Simulation summary

molybdenum disilicide (P6_222), decohesion between adjacent (0001) planes, C40 structure, cleaved between layers 2.19 Å apart, both surfaces terminated by Mo and Si by r2SCAN meta-GGA (remark: treated as a metal, though r2SCAN gives it a small gap) => unrelaxed E_sep (opening δ = 1.05 Å) 2.982 J/m², unrelaxed E_sep (opening δ = 1.4 Å) 3.674 J/m², unrelaxed E_sep (opening δ = 1.9 Å) 4.178 J/m², unrelaxed E_sep (opening δ = 2.6 Å) 4.450 J/m², unrelaxed E_sep (opening δ = 3.6 Å) 4.576 J/m², unrelaxed cleavage energy at full separation 4.623 J/m²